BaSeS (No. 9), (010) face, film 7.4 angstroms in thickness by PBE+D3 (remark: doubtful: it includes the strain energy of another functional's geometry) → surface energy 0.66 J/m2
zincblende gallium arsenide (No. 216), (110) face, film 6.1 angstroms in thickness by PET-MAD-S 1.6 (machine-learned potential) → surface energy 0.72 J/m2; vs expt.: surface energy = 0.76 J/m² ((110) face, fracture surface energy)
VSb2 (I4/mcm), (101) surface, 6.3 Å film by DFT-PBEsol → surface energy 0.92 J/m2
CuAl3 (No. 12), (010) face, film 4.2 angstroms in thickness by PET-MAD-S 1.6 (machine-learned potential) → surface energy 1.27 J/m2
MoRe (No. 166), (10-10) face, film 4.0 angstroms in thickness by DFT-PBE → surface energy 2.85 J/m2
L10 NiCu, (110) face, film 7.0 angstroms in thickness by DFT-PBEsol → surface energy 2.24 J/m2
CoCu (No. 194), (10-10) face, film 8.6 angstroms in thickness by DFT-PBE → surface energy 1.75 J/m2
Ag2Al3 (No. 12), (001) face, film 5.0 angstroms in thickness by RPBE (remark: doubtful: it includes the strain energy of another functional's geometry) → surface energy 0.85 J/m2
ZnSiN2 (P3m1), (11-20) surface, 6.1 Å film by DFT-PBE (remark: doubtful: it includes the strain energy of another functional's geometry) → surface energy 0.96 J/m2
alpha-calcium, (110) face, film 5.9 angstroms in thickness by DFT-r2SCAN → surface energy 0.58 J/m2
Ga4AlAs4Sb (No. 8), (010) face, film 4.1 angstroms in thickness by r²SCAN+rVV10 (remark: doubtful: it includes the strain energy of another functional's geometry) → surface energy 0.67 J/m2
ordered Mg0.5Zn0.5Se (No. 123), (110) face, film 13.6 angstroms in thickness by DFT-PBEsol (remark: doubtful: it includes the strain energy of another functional's geometry) → surface energy 0.38 J/m2
BiCuSeO (No. 129), (100) face, film 5.9 angstroms in thickness by DFT-PBEsol (remark: doubtful: it includes the strain energy of another functional's geometry) → surface energy 0.60 J/m2
NiAu (No. 123), (110) face, film 8.3 angstroms in thickness by PET-OMat-S (machine-learned potential) → surface energy 1.37 J/m2
zincblende hafnium carbide (No. 216), (110) face, film 7.1 angstroms in thickness by DFT-PBEsol → surface energy 2.15 J/m2; vs expt.: HfC (phase not stated): mean surface energy = 2.13 J/m² (1723 K, multiphase equilibrium)
ordered Sc0.8Al0.2N (No. 12), (100) face, film 18.0 angstroms in thickness by optB88-vdW (remark: doubtful: it includes the strain energy of another functional's geometry) → surface energy 3.88 J/m2
cobalt(II) selenide (No. 194), (11-20) face, film 8.9 angstroms in thickness by SevenNet-l3i5 (machine-learned potential) → surface energy 0.40 J/m2
zirconia (No. 137), (100) face, film 3.6 angstroms in thickness by PET-MAD-S 1.6 (machine-learned potential) → surface energy 1.06 J/m2; vs expt.: ZrO2 (tetragonal, P42/nmc): mean surface energy = 0.9 J/m² (powder, nanostructure, surface enthalpy, nanocrystalline, area from XRD crystallite size, oxide melt solution calorimetry)
CoPt2Cu (No. 47), (110) face, film 8.6 angstroms in thickness by revPBE (remark: doubtful: it includes the strain energy of another functional's geometry) → surface energy 1.33 J/m2
Zn3SSe2 (No. 186), (10-10) face, film 6.9 angstroms in thickness by RPBE+U (remark: doubtful: it includes the strain energy of another functional's geometry) → surface energy 0.21 J/m2
InAl3N4 (Cm), (010) surface, 8.0 Å film by PET-OMAD-S (machine-learned potential) → surface energy 1.89 J/m2
half-Heusler TiNiSi, (110) face, film 3.9 angstroms in thickness by DFT-PBEsol → surface energy 2.48 J/m2
molybdenum phosphide (No. 187), (11-20) face, film 9.6 angstroms in thickness by DFT (LDA) (remark: doubtful: it includes the strain energy of another functional's geometry) → surface energy 2.83 J/m2
R-niobium pentoxide (No. 12), (100) face, film 6.5 angstroms in thickness by DFT-PBE → surface energy 0.65 J/m2
rocksalt magnesium telluride, (001) face, film 9.0 angstroms in thickness by DFT-r2SCAN → surface energy 0.31 J/m2
WC-type niobium nitride, (11-20) face, film 7.4 angstroms in thickness by vdW-DF (remark: doubtful: it includes the strain energy of another functional's geometry) → surface energy 2.92 J/m2
ZrTi2N3 (Immm), (010) surface, 6.5 Å film by DFT-PBE (remark: doubtful: it includes the strain energy of another functional's geometry) → surface energy 1.19 J/m2
ordered Hf0.5Zr0.5N (No. 166), (10-10) face, film 4.6 angstroms in thickness by CHGNet 0.3.0 (machine-learned potential) → surface energy 1.38 J/m2
ordered Ga0.5Al0.5N (No. 160), (11-20) face, film 4.7 angstroms in thickness by DFT-PBE (remark: doubtful: it includes the strain energy of another functional's geometry) → surface energy 2.10 J/m2
magnesium germanium nitride (No. 156), (11-20) face, film 8.1 angstroms in thickness by PET-OMat-S (machine-learned potential) → surface energy 1.10 J/m2
MnP-type platinum silicide, (001) face, film 8.9 angstroms in thickness by optB88-vdW (remark: doubtful: it includes the strain energy of another functional's geometry) → surface energy 1.58 J/m2
chalcopyrite copper indium diselenide, (110) face, film 8.2 angstroms in thickness by WC (remark: doubtful: it includes the strain energy of another functional's geometry) → surface energy 0.48 J/m2